{"formula": "NbRh6Zr", "sg": "P6_3/mmc", "xc": "r2SCAN", "computed band-gap energy [eV]": 0.0}
{"formula": "trigonal As2Mg3", "xc": "DD-r²SCANH with spin-orbit coupling", "computed band-gap energy [eV]": 1.9, "experimental value": "As2Mg3 (cubic, Ia-3): band gap 2.6 eV"}
{"formula": "BiO4Sc", "sg": "P2/c", "xc": "HSE06", "computed band-gap energy [eV]": 2.6}
{"formula": "LiHgCl3", "sg": "Pnma", "xc": "r²SCAN+rVV10", "computed band-gap energy [eV]": 3.0}
{"formula": "BaMg2Se3", "sg": "Cmcm", "xc": "G0W0 with spin-orbit coupling", "computed band-gap energy [eV]": 3.5}
{"formula": "K3TbCl6", "sg": "P21/c", "xc": "HSE06", "remark": "4f levels left out", "computed band-gap energy [eV]": 6.8}
{"formula": "MoN4Sr3", "sg": "Pbca", "xc": "HSE06", "computed band-gap energy [eV]": 3.3}
{"formula": "Co2HfSi2", "sg": "I4/mmm", "xc": "r2SCAN", "computed band-gap energy [eV]": 0.0}